DFT results

compound; space group; method; result
Ca2Pt4Al3Ge; P-4m2; DFT-r2SCAN; "orbital-resolved DOS at EF for Ca 3d (eV⁻¹ per Ca atom) 0.42; orbital-resolved DOS at EF for Pt 5d (eV⁻¹ per Pt atom) 0.38; orbital-resolved DOS at EF for Al 3p (eV⁻¹ per Al atom) 0.44; orbital-resolved DOS at EF for Ge 4s (eV⁻¹ per Ge atom) 0.037; orbital-resolved DOS at EF for Ge 4p (eV⁻¹ per Ge atom) 0.54"
Ag₃Ca₇N₂; Cmmm; DFT-r2SCAN; "orbital-resolved DOS at EF for Ca 3d (eV⁻¹ per Ca atom) 0.45; orbital-resolved DOS at EF for Ag 4d (eV⁻¹ per Ag atom) 0.025; orbital-resolved DOS at EF for N 2p (eV⁻¹ per N atom) 0.14"
Sn₂Ga₃PdCa₃; P6̄2m; DFT-r2SCAN; "orbital-resolved DOS at EF for Ca 3d (eV⁻¹ per Ca atom) 0.22; orbital-resolved DOS at EF for Pd 4d (eV⁻¹ per Pd atom) 0.11; orbital-resolved DOS at EF for Ga 4s (eV⁻¹ per Ga atom) 0.075; orbital-resolved DOS at EF for Ga 4p (eV⁻¹ per Ga atom) 0.28; orbital-resolved DOS at EF for Sn 5s (eV⁻¹ per Sn atom) 0.016; orbital-resolved DOS at EF for Sn 5p (eV⁻¹ per Sn atom) 0.33"
HfNb3Ga2C2; P3m1; DFT-r2SCAN; "orbital-resolved DOS at EF for Hf 5d (eV⁻¹ per Hf atom) 0.48; orbital-resolved DOS at EF for Nb 4d (eV⁻¹ per Nb atom) 0.61; orbital-resolved DOS at EF for Ga 4s (eV⁻¹ per Ga atom) 0.008; orbital-resolved DOS at EF for Ga 4p (eV⁻¹ per Ga atom) 0.16; orbital-resolved DOS at EF for C 2p (eV⁻¹ per C atom) 0.059"
V₃CrMgS₈; R3m; DFT-r2SCAN; "orbital-resolved DOS at EF for Cr 3d (eV⁻¹ per Cr atom) 0.45; orbital-resolved DOS at EF for V 3d (eV⁻¹ per V atom) 1.40; orbital-resolved DOS at EF for S 3p (eV⁻¹ per S atom) 0.14"
AuNbTi; P2₁/m; DFT-r2SCAN; "orbital-resolved DOS at EF for Ti 3d (eV⁻¹ per Ti atom) 1.03; orbital-resolved DOS at EF for Nb 4d (eV⁻¹ per Nb atom) 0.84; orbital-resolved DOS at EF for Au 5d (eV⁻¹ per Au atom) 0.12"
Al₇Cu₅Sr; Imm2; DFT-r2SCAN; "orbital-resolved DOS at EF for Sr 4d (eV⁻¹ per Sr atom) 0.39; orbital-resolved DOS at EF for Cu 3d (eV⁻¹ per Cu atom) 0.073; orbital-resolved DOS at EF for Al 3p (eV⁻¹ per Al atom) 0.23"
Y5RuZn4; P4/mmm; DFT-r2SCAN; "orbital-resolved DOS at EF for Y 4d (eV⁻¹ per Y atom) 1.02; orbital-resolved DOS at EF for Ru 4d (eV⁻¹ per Ru atom) 0.39; orbital-resolved DOS at EF for Zn 3d (eV⁻¹ per Zn atom) 0.019"
MnNbTaB₄; Imm2; DFT-r2SCAN; "orbital-resolved DOS at EF for Ta 5d (eV⁻¹ per Ta atom) 0.43; orbital-resolved DOS at EF for Nb 4d (eV⁻¹ per Nb atom) 0.41; orbital-resolved DOS at EF for Mn 3d (eV⁻¹ per Mn atom) 0.54; orbital-resolved DOS at EF for B 2p (eV⁻¹ per B atom) 0.062"
Bi₂YSbO₈; Cmmm; DFT-r2SCAN; "orbital-resolved DOS at EF for Y 4d (eV⁻¹ per Y atom) 0.033; orbital-resolved DOS at EF for Bi 6s (eV⁻¹ per Bi atom) 0.25; orbital-resolved DOS at EF for Bi 6p (eV⁻¹ per Bi atom) 0.009; orbital-resolved DOS at EF for Sb 5s (eV⁻¹ per Sb atom) 0.010; orbital-resolved DOS at EF for Sb 5p (eV⁻¹ per Sb atom) 0.033; orbital-resolved DOS at EF for O 2p (eV⁻¹ per O atom) 0.15"
Pt₃Sc₄; R3̄; DFT-r2SCAN; "orbital-resolved DOS at EF for Sc 3d (eV⁻¹ per Sc atom) 0.71; orbital-resolved DOS at EF for Pt 5d (eV⁻¹ per Pt atom) 0.18"
GaAg₂Cl₆; C2/c; r2SCAN+rVV10; "orbital-resolved DOS at EF for Ag 4d (eV⁻¹ per Ag atom) 0.64; orbital-resolved DOS at EF for Ga 4s (eV⁻¹ per Ga atom) 0.002; orbital-resolved DOS at EF for Ga 4p (eV⁻¹ per Ga atom) 0.007; orbital-resolved DOS at EF for Cl 3p (eV⁻¹ per Cl atom) 0.30"